Compound & Case & Method & Remark & Result \\
\hline
AlN(101̄0) with NH₂ and H coadsorbed one per site on all first-layer Al and N atoms respectively & band of the rock of CH2 bonded to C and N (mixed with the rock of CH3 bonded to C; the lower in wavenumber of 2 such; one mode per cell) at the reacting site after the step N-H* + Hf(NEtMe)4 → N-Hf(NEtMe)3* + HNEtMe, 0.9 nm² cell & DFT-PBEsol & not checked against measurements; the product may have lower forms; rough, from few k-points & in-plane infrared intensity Ix + Iy per cell 11 km/mol \\
H/Si(110) (H-capped everywhere but the reacting site) & band of the Si-H stretch of SiH bonded to three Si (2 modes per cell) at the reacting site before the step SiH2Cl2(g) → SiHCl2* + H* (at two bonded surface atoms (bare Si and bare Si)), 1.3 nm² cell & rev-vdW-DF2 & not checked against measurements & out-of-plane IR intensity per cell 20 km/mol \\
β-Si₃N₄(0001) surface terminated with 6.0 NH₂ and 6.0 NH per nm² & band of the symmetric N-H stretch of weakly hydrogen-bonded NH2 bonded to Si (5 modes per cell) at the reacting site before the step Mo(CO)6 → Mo(CO)5* + CO, 1.5 nm² cell & r2SCAN+rVV10 & not checked against measurements & out-of-plane IR intensity per cell 0.0 km/mol \\
(OH + H)/Ge(100)-(2×1) with one pair on every dimer and all pairs oriented alike along the row & band of the bend of OH bonded to Ge (3 modes per cell) at the reacting site before the step O-H* + Hf(NEtMe)4 → O-Hf(NEtMe)3* + HNEtMe, 1.3 nm² cell & DFT-PBEsol & not checked against measurements & out-of-plane IR intensity per cell 100 km/mol \\
α-cristobalite SiO₂(101) with a single-silanol density of 4.9 nm⁻² & band of the antisymmetric C-H stretch of CH3 bonded to N (the 2nd highest in wavenumber of 3 such; one mode per cell) at the reacting site after the step O-H* + Mo(NtBu)2(NMe2)2 → O-Mo(NtBu)2(NMe2)* + HNMe2, 1.6 nm² cell & r2SCAN+rVV10 & not checked against measurements; the product may have lower forms & out-of-plane IR intensity per cell 0.7 km/mol \\
hydroxylated m-ZrO₂(1̄11) with 4.5 bridging OH/nm² & band of the O-H stretch of OH bonded to two Zr (the lower in wavenumber of 2 such; one mode per cell) at the reacting site after the step O-H* + HfCl4 → O-HfCl3* + HCl, 1.3 nm² cell & DFT-PBEsol & not checked against measurements; the product may have lower forms & out-of-plane IR intensity per cell 19 km/mol \\
hydroxyl-covered (0001) face of alpha-Al₂O₃ with 15.3 bridged OH groups/nm² & band of the bend of OH bonded to two Al (the 4th highest in wavenumber of 4 such; 4 modes per cell) at the reacting site before the step O-H* + O-MoF5* → (O)2MoF4* + HF (earlier: MoF6 binds at O-H and loses F as HF), 1.4 nm² cell & DFT-PBEsol & not checked against measurements; less sure, as it couples to atoms that were held & out-of-plane IR intensity per cell 22 km/mol \\
pristine Cu(111) slab & band of the scissor of CH2 bonded to C and S (one mode per cell) at the reacting site after the step EtSH → SEt* + H* (EtSH dissociates at a bond to H), 0.9 nm² cell & rev-vdW-DF2 & not checked against measurements; the product may have lower forms & out-of-plane IR intensity per cell 0.1 km/mol \\